Within WC, Ru2CoCuAl2 (Cmmm) is found to have a density of states within about 0.2 eV of the Fermi energy of 0.833 states/eV per atom, a spin polarisation near the Fermi level of -23.42 % and a maximum spin magnetic moment on a single atom of 1.183 μ_B.
Within PBE, the (1 1 0) cubic Ga1 Sc1 surface (Pm-3m, no. 221) (14.2 Å slab) is found to have a density of states within about 0.2 eV of the Fermi energy of 0.682 states/eV per atom.
Within PBEsol, a film with its surfaces parallel to the (100) planes of Ta1 W1 (approximately 10 Å thick) is found to have a density of states within about 0.2 eV of the Fermi energy of 1.238 states/eV per atom.
the (1 0 0) monoclinic Mo5 W1 surface (P2/m, no. 10) (5.4 Å slab) was studied in PBEsol, where its density of states within about 0.2 eV of the Fermi energy equals 1.230 states/eV per atom.